{"compound": "tetragonal PTO", "space_group": "P4mm", "system": "In replacing Pb (In_Pb), 25% In substitution", "method": "LAK", "net spin moment of the cell [μB]": 1, "largest spin moment on one atom [μB]": 0.431}
{"compound": "AlBN2", "system": "C replacing N (C_N) (next to 2 B) in a sheet, on 1 of 16 sublattice sites", "method": "optB88-vdW", "remark": "doubtful", "net spin moment of the cell [μB]": 1}